Calculated properties

a-Al₂O₃-coated a-InGa₃Zn₂O₈, Al atom (bonded to 5 O at 1.79 to 2.12 Å; bonded to the added O; 2.7 Å into the amorphous Al2O3 from the interface) at interstitial O (charge 0; 2.9 Å into the amorphous Al2O3 from the interface) in a stack
functional: HSE06 hybrid DFT
remark: one small model of the interface; includes a wider rearrangement of the stack
intrinsic-atomic-orbital (IAO) charge of Al (ground state): 1.32 e